Computed values

r2SCAN+rVV10 run on bare monoclinic HfO2(-111), reaction BCl3 → BCl2* + Cl* (dissociative adsorption), 1.31 nm² cell (remark: charges from the smooth valence density) finished: Bader atomic charge on the reacting Hf centre at the saddle point = 2.65 e, Bader atomic charge on the reacting O centre at the saddle point = -1.50 e, Bader atomic charge on the reacting B centre at the saddle point = 2.13 e, Bader atomic charge on the reacting Cl centre at the saddle point = -0.65 e
r2SCAN+rVV10 run on clean InAs (110) facet, neutral Cd atom on In's site, 1.57 nm² cell finished: Bader charge of the Cd atom in the top atomic layer = 0.50 e, net atomic charge of Cd from Bader analysis, second layer = 0.52 e, Bader charge of the Cd atom in the third atomic layer = 0.54 e, Bader charge of Cd in layer 4 = 0.56 e, Bader charge of the Cd atom in the sixth atomic layer = 0.56 e
r2SCAN meta-GGA run on cubic AlRu [Pm-3m], F-O complex (off-center substitutional F at the Ru site, interstitial O), CsCl type structure, 108-site supercell (remark: not checked against measurements; may include binding to the vacancy beside F; only an order of magnitude, with no vibrational entropy) finished: base-10 logarithm of the mass-action constant for pair formation at 100 °C (dilute solution, concentrations per host atom) = 17.0, base-10 logarithm of the mass-action constant for pair formation at 400 °C (dilute solution, concentrations per host atom) = 9.7
rev-vdW-DF2 run on CH2C* → CH2* + C* on Al-terminated NiAl(100) finished: breaking C–C bond length in the transition state = 2.21 Å, TS imaginary mode frequency with a frozen slab (absolute value) = 393 cm-1, Q_ads^TS (Bader, net) = -3.14 e, zero-point vibrational energy correction to the forward reaction barrier = -0.08 eV
RPBE on rescaled r2SCAN geometries run on cubic OsSi [Pm-3m], freestanding 1.1 nm (111) film, 13 atomic layers, both faces Si-terminated finished: N(EF) = 0.335 states/(eV atom)
DFT (PBEsol) run on 2H-MoS2 [P63/mmc], C on S's site next to W on Mo's site, 2H polytype, at the measured lattice, charge -1, Cs symmetry, local vibrational mode: the 3rd highest of 3 finished: harmonic frequency = 583 cm-1
RPBE//r2SCAN+rVV10 run on GaF3(01-12) at its fivefold site, ligand transfer F* + SiCl3(CH3) → Cl* + SiFCl2(CH3), which hands Cl to a top Ga atom (originally bonded to 5 F), 2.01 nm² cell (remark: not checked against measurements) finished: adsorption energy before reaction (negative if bound) = 0.30 eV, energy of the adsorbed products relative to the separated reactants, before desorption = 0.24 eV
r2SCAN meta-GGA run on rhombohedral BaO3Ti, point defect Sc_Ti finished: r_min(Sc–O), charge state q = +1 = 2.03 Å, Sc off-site displacement, q = +1 = 0.20 Å, r_min(Sc–O), charge state q = 0 = 2.08 Å, Sc off-site displacement, q = 0 = 0.10 Å
G0W0@ωB97X-D3(BJ)//ωB97X-D3(BJ) run on gaseous MoCp, name: (cyclopentadienyl)molybdenum (remark: not checked against measurements) finished: electron binding energy of occupied level 7, numbered downward from the highest with degenerate levels taken together = 12.9 eV, electron binding energy of occupied level 8, numbered downward from the highest with degenerate levels taken together = 13.2 eV, electron binding energy of occupied level 9, numbered downward from the highest with degenerate levels taken together = 13.2 eV, electron binding energy of occupied level 10, numbered downward from the highest with degenerate levels taken together = 13.5 eV, electron binding energy of occupied level 11, numbered downward from the highest with degenerate levels taken together = 17.3 eV, electron binding energy of occupied level 12, numbered downward from the highest with degenerate levels taken together = 17.8 eV
PBEsol + harmonic transition-state theory on rescaled r2SCAN geometries and vibrations run on hexagonal CMo [P-6m2], interstitial F (F_i) diffusion, on the way F takes a site of C and pushes that atom out, in the slowest direction, within the (001) plane (remark: not checked against measurements; most of the impurity would be trapped at vacancies, so a measured diffusivity would be lower) finished: log₁₀ D (D in m²/s) at 100 °C = -42.2, log₁₀ D (D in m²/s) at 400 °C = -26.4, log₁₀ D (D in m²/s) at 800 °C = -19.1, diffusion Ea (local Arrhenius slope, 400 °C) = 2.62 eV, base-10 logarithm of the Arrhenius prefactor for diffusion in m²/s at 400 °C = -6.8
ωB97M-V//r2SCAN+rVV10 run on α-cristobalite SiO2(101) surface with a single-silanol density of 4.9 nm⁻², reaction OH* + aniline → NHPh* + H2O (surface group's replacement), 1.63 nm² cell (remark: not checked against measurements) finished: forward barrier, highest climb from a minimum to a saddle point = 1.83 eV, Ea,rev (largest minimum-to-saddle rise) = 1.07 eV
RPBE on rescaled rev-vdW-DF2 geometries run on Pd in place of one Cu atom 1.0 Å below the Al-terminated θ-CuAl2(001) surface (remark: the same calculation in rev-vdW-DF2 missed its lab check on pure metals) finished: E_f(Pd_Cu) with respect to solid Pd and Cu = -1.38 eV, energy change on moving the impurity to this site from an equivalent site 3.5 Å below the surface = -0.16 eV